When BaSc2SnO6 [P4/mmm] is calculated with optB88-vdW, the electronic density of states near the Fermi level (within about 0.2 eV) is 0.716 states/eV per atom.